{"formula": "Hf3Zr4TiN8", "sg": "Cm", "xc": "PBEsol+DMFT", "largest lasting moment of a d shell in the paramagnet [μB]": 0.083, "largest instantaneous moment of a d shell [μB]": 1.389}
{"formula": "MoCo2Al(110) surface", "sg": "Fm-3m", "case": "4.1 Å film", "xc": "PBEsol+DMFT", "largest lasting moment of a d shell in the paramagnet [μB]": 0.300, "largest instantaneous moment of a d shell [μB]": 1.811, "mass enhancement of the quasiparticles": 1.459}
{"formula": "Na3MoCl6", "sg": "P-31c", "xc": "PBEsol+DMFT", "largest lasting moment of a d shell in the paramagnet [μB]": 2.845, "largest instantaneous moment of a d shell [μB]": 3.024}
{"formula": "tetragonal Zn2TiO4", "case": "Ga on the Zn site (GaZn) (4-fold site), 1 in 8", "xc": "PBEsol+DMFT", "largest lasting moment of a d shell in the paramagnet [μB]": 0.031, "largest instantaneous moment of a d shell [μB]": 1.086}
{"formula": "MnRhCoGa", "sg": "F-43m", "case": "(110) surface, 4.1 Å film", "xc": "PBEsol+DMFT", "largest lasting moment of a d shell in the paramagnet [μB]": 3.772, "largest instantaneous moment of a d shell [μB]": 3.895}
{"formula": "SrNi2Si2N", "sg": "I4/mmm", "case": "La on the Sr site (LaSr), 1 in 5", "xc": "PBEsol+DMFT", "largest lasting moment of a d shell in the paramagnet [μB]": 0.053, "largest instantaneous moment of a d shell [μB]": 0.974}
{"formula": "Zr2Ti3CrN6", "sg": "Amm2", "case": "neutral Ti vacancy defect (VTi) (site 3 of 3), 24-atom cell", "xc": "PBEsol+DMFT", "largest lasting moment of a d shell in the paramagnet [μB]": 2.432, "largest instantaneous moment of a d shell [μB]": 2.851}
{"formula": "ZrNbRuC", "sg": "P-6m2", "case": "W substituting for Nb, 1 in 8", "xc": "PBEsol+DMFT", "largest lasting moment of a d shell in the paramagnet [μB]": 0.097, "largest instantaneous moment of a d shell [μB]": 1.674}